Calculated properties

Calculations on HgSi4B30S10 (R-3m) with a learned potential, on a structure that the potential relaxed and DFT didn't yield an equilibrium volume V_0 from ML force field relaxation only (no DFT relaxation) of 13.89 Å3/atom, a MLFF formation energy E_form of the MLFF-optimised structure without DFT re-optimisation of -0.237 eV/atom and a ML-potential decomposition energy (negative if stable, structure relaxed by the potential and not by DFT) of 115 meV/atom.
Calculations on Li₂Na₂NiO₈Sb₂ (C2/m) with a learned potential, on a structure that the potential relaxed and DFT didn't yield an equilibrium volume V_0 from ML force field relaxation only (no DFT relaxation) of 11.34 Å3/atom, a MLFF formation energy E_form of the MLFF-optimised structure without DFT re-optimisation of -1.842 eV/atom and a ML-potential decomposition energy (negative if stable, structure relaxed by the potential and not by DFT) of 66 meV/atom.
With a learned potential, on a structure that the potential relaxed and DFT didn't, we obtain for Ag₂I₆Mo (P1) an equilibrium volume V_0 from ML force field relaxation only (no DFT relaxation) of 36.12 Å3/atom, a MLFF formation energy E_form of the MLFF-optimised structure without DFT re-optimisation of -0.222 eV/atom and a ML-potential decomposition energy (negative if stable, structure relaxed by the potential and not by DFT) of 56 meV/atom.
With a learned potential, on a structure that the potential relaxed and DFT didn't, we obtain for CuMgN₅Si₃ (P2₁) an equilibrium volume V_0 from ML force field relaxation only (no DFT relaxation) of 10.03 Å3/atom, a MLFF formation energy E_form of the MLFF-optimised structure without DFT re-optimisation of -1.037 eV/atom and a ML-potential decomposition energy (negative if stable, structure relaxed by the potential and not by DFT) of 85 meV/atom.